Simulation summary

compound; symmetry; system; method; remark; result
HfO2; Pca21; Ti on Hf's site next to interstitial O; PBE0; -; "transition level above valence band (+2/0) 1.43 eV; transition level above valence band (0/-2) 2.82 eV; transition level above valence band (-2/-3) 4.44 eV; transition level above valence band (-3/-4) 5.88 eV"
ZnAlAsS; R3m, #160; antisite arsenic on the sulfur sublattice (As_S); r2SCAN with HSE06 band edges; further charges may be stable; "unpaired electrons (charge 0) 1; unpaired electrons (charge -1) 0.00"
Ba₀.₆₂₅Sr₀.₃₇₅Cu₂O₂; I4₁/amd, #141; random-alloy phase; HSE06; -; calculated band gap 2.78 eV
AlN; -; O migration by the interstitial mechanism, wurtzite, charge 0; CCSD(T) embedded in RPA+; "r2SCAN's value in the smaller cell, where this and the later corrections are taken, differs from the larger cell's by 0.25 eV; this method missed its lab check"; migration barrier (in all three dimensions) 2.05 eV
SrPd₂P₄; Fddd, #70; (Pd_Sr + Sr_Pd) defect complex, charge: 0; r2SCAN; -; energy to exchange two nearby atoms 3.33 eV
BaMg₃TiN₄; Cm, #8; carbon at the nitrogen position (C_N), Wyckoff site 2a, x = 0.62, y = 0, z = 0.37; DD-RSH-CAM; -; "transition level above valence band (+1/0) 0.88 eV; transition level below conduction band (+1/0) 2.92 eV; transition level above valence band (0/-1) 1.56 eV; transition level below conduction band (0/-1) 2.23 eV"
Gd₂GeAt₂; P3̄m1, #164; -; r2SCAN+rVV10; -; "exfoliation energy 15.0 meV/Å²; exfoliation energy 48 meV/atom; exfoliation energy from a better stacking 15.3 meV/Å²"
α-cristobalite silica(0 0 1) slab; P4₁2₁2, #92; terminated by O over Si; r2SCAN; -; calculated gap at face 4.51 eV
zirconium trisulfide (ZrS₃); Cmcm, #63; phosphorus at the sulfur position (P_S), on the 8g position, fractional coordinates 0.2, 0.91, 0.25; r2SCAN+rVV10 with HSE06 band edges; -; "zero phonon line (hole capture at charge -1) 1.18 eV; relaxation energy (hole capture at charge -1) 0.23 eV; mean phonon energy (hole capture at charge -1) 33 meV; lower bound on the Huang Rhys factor (hole capture at charge -1) 7.0; classical barrier to nonradiative capture (hole capture at charge -1) 0.99 eV; emission peak if radiative (hole capture at charge -1) 0.95 eV"
double perovskite barium indium niobate(1 0 0) slab; -; terminated by O over 2 Ba, from the bulk band edges; HSE06; -; electron affinity -0.23 eV
thulium oxyiodide (TmOI); P4/nmm, #129; self-localized electron; r2SCAN+rVV10; no self-trapped carrier was found; trapping energy 0.00 eV
barium zinc oxysulfide (BaZnOS); Cmcm, #63; (0 1 0) facet, terminated by S over Ba, from the bulk band edges; HSE06; -; ionization energy 6.23 eV
Ni2VSn; C2/m; (100) surface, ending in half a plane of Sn over Ni; r2SCAN; -; work function 4.81 eV
β-GaSe; P63/mmc; Ga and Se on each other's sites, charge: 0; r2SCAN+rVV10; -; energy to exchange two nearby atoms 3.99 eV
yttrium pentaphosphide (YP₅); P2₁/m, #11; oxygen at the phosphorus position (O_P), 4f position, fractional coordinates 0.29, 0.53, 0.4; r2SCAN with HSE06 band edges; -; "unpaired electrons (charge +1) 0.00; unpaired electrons (charge 0) 1"
zinc telluride (ZnTe); P6₃mc, #186; antimony at the tellurium position (Sb_Te), Wyckoff position 2b at (1/3, 2/3, 0.47); HSE06; -; "transition level above valence band (0/-1) 0.37 eV; transition level below conduction band (0/-1) 1.95 eV"